VASP (HSE06, coarse mesh) gives Ga3InSb4 subjected to a strain of +1.2% a band-to-band radiative recombination coefficient B of 0.551 10⁻¹⁰ cm³/s, a log10 of the direct Auger recombination coefficient for holes of -26.02 cm⁶/s and a height of the lowest side valley (X or L) of 0.394 eV.
VASP (HSE06, coarse mesh) gives GaInSb2 subjected to a strain of −1.2% a band-to-band radiative recombination coefficient B of 1.08 10⁻¹⁰ cm³/s, a log10 of the phononless electron Auger coefficient of -26.78 cm⁶/s, a log10 of the direct Auger recombination coefficient for holes of -26.13 cm⁶/s and a height of the lowest side valley (X or L) of 0.273 eV.